compound & symmetry & theory & result \\
\hline
YAlS3 & Ama2 & r²SCAN+rVV10, averaged at 300 K & direction-averaged hole mass 1.85 m_0 \\
Ca2Mn2AuP3 & P3m1 & r²SCAN+rVV10 & volume per atom 19.9 A^3/atom \\
Ca5La4Pd6 & R3 & r²SCAN & heat of formation -0.65 eV atom⁻¹ \\
cubic LiMgPd$_2$ & Fm-3m, #225 & r²SCAN & r2SCAN electron-phonon resistivity at 300 K in the lowest-resistivity direction 2.99 μΩ cm; ratio of the largest to the smallest principal resistivity calculated with r2SCAN 1; phonon-limited electrical resistivity at 77 K from the Ziman formula 0.51 μΩ cm; temperature coefficient of resistivity (TCR) due to electron-phonon scattering at 300 K, calculated with r2SCAN 0.371 % per K; Drude momentum relaxation time at T = 300 K calculated with r²SCAN 37.0 fs; Drude plasma frequency calculated with r2SCAN 6.64 eV \\
orthorhombic RbBa$_2$Nb$_3$O$_{10}$ & Cmcm, #63 & r²SCAN & heat of formation -3.05 eV atom⁻¹ \\
cubic Ni$_2$BeSi & Fm-3m, #225 & r²SCAN & r2SCAN electron-phonon resistivity at 300 K in the lowest-resistivity direction 7.90 μΩ cm; ratio of the largest to the smallest principal resistivity calculated with r2SCAN 1; phonon contribution to the resistivity at 77 K (Ziman formula, r2SCAN meta-GGA) 1.02 μΩ cm; phonon-limited (1/ρ)(dρ/dT) at T = 300 K 0.39 % per K; Drude momentum relaxation time at T = 300 K calculated with r²SCAN 10.6 fs; Drude plasma frequency calculated with r2SCAN 7.64 eV \\
tetragonal HoTl$_3$In$_4$ & P4/mmm, #123 & r²SCAN & volume per atom 26.8 A^3/atom \\
FeOCl-type titanium nitride bromide & - & r²SCAN & m*$_{DOS}$,e 1.27 m_0; smallest principal electron effective mass from r2SCAN 0.23 m_0; interband spacing to the next-higher band at the electron band edge 1.39 eV; m*$_{DOS}$,h 1.15 m_0; hole effective mass in the lightest direction 0.21 m_0; energy separation to the next band at the valence band maximum 0.20 eV \\
triclinic IBrCl$_2$ & P-1, #2 & rev-vdW-DF2 & net spin moment 0.00 μ_B/atom \\
LaGaAl & P-6m2 & isotropic Eliashberg theory in PBEsol & superconducting transition temperature from isotropic Eliashberg theory 1.0 K \\
tetragonal zirconium oxysulfide & P4/nmm, #129 & r²SCAN with independent particles and r²SCAN's gap & electronic contribution to the relative permittivity at the independent-particle level 9.31; difference in optical absorption threshold between polarizations 0.36 eV \\
tetragonal K$_4$Sr$_2$Sb$_2$O & I4/mmm, #139 & r²SCAN, of the electrons alone, at long wavelengths & refraction index 2.453; optical anisotropy Δn 0.199 \\